the gas-phase reaction ZnCl2(OMe2) → ZnCl2 + Me2O | a collision-limit estimate on ωB97M-V//PBE0-D3(BJ) (remark: not checked against measurements) | log10 of an upper bound on the high-pressure rate constant in s⁻¹ (200 °C): 9.3 | log10 of an upper bound on the high-pressure rate constant in s⁻¹ (300 °C): 10.6 | log10 of an upper bound on the high-pressure rate constant in s⁻¹ (400 °C): 11.5
gas-phase reaction Ta(CH2SiMe3)Cl4 → TaCl4 + CH2SiMe3 | a collision-limit estimate on ωB97M(2)//PBE0-D3(BJ) (remark: not checked against measurements) | log10 of an upper bound on the high-pressure rate constant in s⁻¹ (200 °C): -7.4 | log10 of an upper bound on the high-pressure rate constant in s⁻¹ (300 °C): -2.4 | log10 of an upper bound on the high-pressure rate constant in s⁻¹ (400 °C): 1.0
the gas-phase reaction SiCl3(NSi2H6) → SiCl3 + NSi2H6, NSi2H6: disilylamido | a collision-limit estimate on ωB97M-V//PBE0-D3(BJ) (remark: not checked against measurements) | log10 of an upper bound on the high-pressure rate constant in s⁻¹ (200 °C): -33.6 | log10 of an upper bound on the high-pressure rate constant in s⁻¹ (300 °C): -24.2 | log10 of an upper bound on the high-pressure rate constant in s⁻¹ (400 °C): -17.7
gas-phase reaction GeH3(NCO) → GeH3 + NCO | a collision-limit estimate on ωB97M-V//PBE0-D3(BJ) (remark: not checked against measurements) | log10 of an upper bound on the high-pressure rate constant in s⁻¹ (200 °C): -26.8 | log10 of an upper bound on the high-pressure rate constant in s⁻¹ (300 °C): -19.0 | log10 of an upper bound on the high-pressure rate constant in s⁻¹ (400 °C): -13.6
gas-phase reaction Mo(PF3)3 → Mo(PF3)2 + PF3 | a collision-limit estimate on ωB97M(2)//PBE0-D3(BJ) (remark: not checked against measurements; a ground state's spin is unsure) | log10 of an upper bound on the high-pressure rate constant in s⁻¹ (200 °C): -8.9 | log10 of an upper bound on the high-pressure rate constant in s⁻¹ (300 °C): -3.7 | log10 of an upper bound on the high-pressure rate constant in s⁻¹ (400 °C): -0.1
the gas-phase reaction Mn(MeCp)2 → Mn(MeCp) + MeCp | a collision-limit estimate on CCSD(T)//PBE0-D3(BJ) (remark: not checked against measurements; a ground state's spin is unsure) | log10 of an upper bound on the high-pressure rate constant in s⁻¹ (200 °C): -11.0 | log10 of an upper bound on the high-pressure rate constant in s⁻¹ (300 °C): -5.3 | log10 of an upper bound on the high-pressure rate constant in s⁻¹ (400 °C): -1.2
gas-phase reaction SiEtCl3 → SiEtCl2 + Cl | a collision-limit estimate on ωB97M(2)//PBE0-D3(BJ) (remark: not checked against measurements) | log10 of an upper bound on the high-pressure rate constant in s⁻¹ (200 °C): -34.7 | log10 of an upper bound on the high-pressure rate constant in s⁻¹ (300 °C): -25.7 | log10 of an upper bound on the high-pressure rate constant in s⁻¹ (400 °C): -19.3
gas-phase reaction Se(SiH3)2 → Se(SiH3) + SiH3 | a collision-limit estimate on r2SCAN-D4//PBE0-D3(BJ) (remark: not checked against measurements) | log10 of an upper bound on the high-pressure rate constant in s⁻¹ (200 °C): -15.7 | log10 of an upper bound on the high-pressure rate constant in s⁻¹ (300 °C): -9.9 | log10 of an upper bound on the high-pressure rate constant in s⁻¹ (400 °C): -5.7
gas-phase reaction Zn(acac)2(NH3) → Zn(acac)2 + NH3, acac: acetylacetonato | a collision-limit estimate on ωB97M(2)//PBE0-D3(BJ) (remark: not checked against measurements; at the collision or kT/h limit) | log10 of an upper bound on the high-pressure rate constant in s⁻¹ (400 °C): 13.1
the gas-phase reaction W(CO)5(py) → W(CO)4(py) + CO, py: pyridine | a collision-limit estimate on r2SCAN-D4//PBE0-D3(BJ) (remark: not checked against measurements) | log10 of an upper bound on the high-pressure rate constant in s⁻¹ (200 °C): -2.3 | log10 of an upper bound on the high-pressure rate constant in s⁻¹ (300 °C): 1.3 | log10 of an upper bound on the high-pressure rate constant in s⁻¹ (400 °C): 3.9
gas-phase reaction SnH3F → SnH3 + F | a collision-limit estimate on CCSD(T)//PBE0-D3(BJ) (remark: not checked against measurements) | log10 of an upper bound on the high-pressure rate constant in s⁻¹ (200 °C): -36.9 | log10 of an upper bound on the high-pressure rate constant in s⁻¹ (300 °C): -27.5 | log10 of an upper bound on the high-pressure rate constant in s⁻¹ (400 °C): -20.9
gas-phase reaction CrF2 → CrF + F | a collision-limit estimate on PBE0-D3(BJ) (remark: not checked against measurements) | log10 of an upper bound on the high-pressure rate constant in s⁻¹ (200 °C): -37.3 | log10 of an upper bound on the high-pressure rate constant in s⁻¹ (300 °C): -28.0 | log10 of an upper bound on the high-pressure rate constant in s⁻¹ (400 °C): -21.5